compound, space group, case, functional, remark, result, experimental value
CaSeO4, "F-43m, cubic", -, HSE06@PBE, -, calculated smallest direct gap 4.402 eV, -
FePtPdNi, "Pmmm, orthorhombic", +3% (001) biaxial strain, PBE, -, lattice constant a 3.783 Å; lattice constant b 3.959 Å; lattice constant c 3.734 Å; density 12.35 g/cm³; mean distance to the nearest neighbour 2.658 Å; shortest distance from Pd to its first shell of neighbours 2.658 Å, -
WReS4, P21/m, at 2 GPa, LAK, -, density of states within about 0.4 eV of the Fermi level 0.289 states/eV per atom, -
TiSn3S4Se4, "C2/m, monoclinic", +2% (010) biaxial strain, r2SCAN, -, lattice constant a 12.98 Å; lattice constant b 7.399 Å; lattice constant c 7.660 Å; density 4.647 g/cm³; mean distance to the nearest neighbour 2.570 Å; shortest distance from S to its first shell of neighbours 2.466 Å, -
GaBN2, "R3m, rhombohedral", under an applied pressure of 5 GPa, PBEsol, -, calculated band gap 2.73 eV, -
FeCo6Pt, "P4/mmm, tetragonal", +1.5% (110) biaxial strain, PBEsol, -, volume 11.5 Å³ per atom, -
WS2, "P6_3/mmc, hexagonal", "+2% [11-20] uniaxial strain, lateral dimensions fixed", LDA, -, "energy relative to the unstrained cell 5.346 meV/atom; uniaxial stress, positive in tension 4.910 GPa", -
γ-Ni, -, -, EAM (force field), -, shear modulus (Hill average) 85.49 GPa; Young's modulus (Hill average) 221.3 GPa; elastic constant C11 244.4 GPa; elastic constant C12 147.2 GPa; elastic constant C44 124.7 GPa; Poisson's ratio (Hill average) 0.295, "shear modulus = 80 GPa, Young's modulus = 200 GPa (annealed), C11 = 244 GPa (single crystal, 298 K), C12 = 147.3 GPa (single crystal, 293 K, adiabatic), C44 = 118.5 GPa (single crystal, magnetically saturated), Poisson's ratio = 0.32 (fcc, polycrystal)"
Au2CuSn3, "C2/m, monoclinic", uniaxial strain ∥ [010]: +1%, MACE-MPA-0 (machine-learned potential), -, volume 22.4 Å³ per atom, -
Lu4FeIn6Ga6, Im-3m, -, PBE, -, magnetic moment 0.09 μB per atom, -
Al3B5N8, P3m1, -, PBE+rVV10L, -, calculated band gap 0.00 eV, -
ordered MoSe0.25Te1.75, "P3m1, trigonal", "+1% [1-100] uniaxial strain, lateral dimensions fixed", LDA, doubtful: the gap is so narrow that the bands may be inverted, electron effective mass 0.77 electron masses, -